| Compound | Symmetry | System | Theory | Remark | Lowest stable charge state q [e] |
|---|---|---|---|---|---|
| PbZrO3 | Pbam | N interstitial | r²SCAN with HSE06 band edges | a lower state may be missing; the guest may have taken a host atom's site; a further charge may be stable | -3 |
| zircon-type ZrSiO4 | - | Cl interstitial | r²SCAN with HSE06 band edges | a lower state may be missing; the carriers may be the host's own; a charge may not be stable; a further charge may be stable | -2 |
| luzonite-type Ga3AlAs4 | - | Cu interstitial, an ordered alloy | hybrid DFT (HSE06) | a lower state may be missing; the guest may have taken a host atom's site; a charge may not be stable; a further charge may be stable; this method missed its lab check | -1 |
| ferroelectric LiTaO3 | R3c | Cu on Ta's site | r²SCAN with HSE06 band edges | a further charge may be stable; this method missed its lab check | -4 |